Computed values

compound, case, functional, remark, result
reaction Rh(acac)3* → Rh(acac)2* + acac* on Si-terminated MnP-type RhSi(011) (axes b < a < c), acac: acetylacetonate, optB88-vdW//rev-vdW-DF2, "the same calculation in rev-vdW-DF2 missed its lab check; the path may rise further; only an estimate, as no saddle converged", "forward barrier Ea,fwd, referenced to the adsorbed reactant 0.42 eV; ETS − E(gas-phase reactant) -1.43 eV"
"HfO2 (amorphous, bare surface)", "MoCl5 adsorbed on a full inhibitor layer of butanethiol (bound by BuSH → C4H9S* + H*; 0.8 per nm²), 1.19 nm² cell", rev-vdW-DF2//r2SCAN+rVV10, not checked against measurements; includes a rearrangement of the surface; one patch of a glass that a learned potential made, "molecular adsorption energy, E(surface + molecule) − E(surface) − E(molecule) -2.30 eV"
reaction MoH2(EtCp)2* → MoH2(cyclo[C(CH2CH2)CHCHCHCH])(EtCp)* + H* on Mo(110), -, harmonic transition-state theory on r2SCAN+rVV10//rev-vdW-DF2, the same calculation in rev-vdW-DF2 missed its lab check on barriers; it probably has a faster way to split, log10 of the forward rate coefficient in s⁻¹ at 200 °C 6.2; log10 of the forward rate coefficient in s⁻¹ at 300 °C 7.2; log10 of the forward rate coefficient in s⁻¹ at 400 °C 8.0; log10 of the reverse reaction rate per site in s⁻¹ at unit coverages and 300 °C 2.1; log10 of the reactive sticking coefficient at 300 °C 0.0
the aqueous cleavage of the Si-N bond of Si(NHSiH3)2F-NHSiH3 (a cluster model of silicon nitride) by water, "3 further explicit waters, in pure water, associative path", LC-ωPBE-D3(BJ)/SMD//B3LYP-D4, this method missed its lab check, "Gibbs free energy of the reactant complex relative to the separated reactants at 25 °C 26.0 kJ mol⁻¹; activation free energy from the separated reactants to the first transition state (Si–O bond formation) at 25 °C 46.3 kJ mol⁻¹; relative Gibbs energy of intermediate 1 (adduct, 25 °C, separated reactants = 0) 34.2 kJ mol⁻¹; Gibbs free energy of TS2 (3 H transfers) relative to the separated reactants at 25 °C 66.9 kJ mol⁻¹; ΔG(separated reactants → adduct Int2) at 25 °C 13.3 kJ mol⁻¹; ΔG‡ for Si-N bond cleavage via TS3 measured from the separated reactants at 25 °C 18.5 kJ mol⁻¹"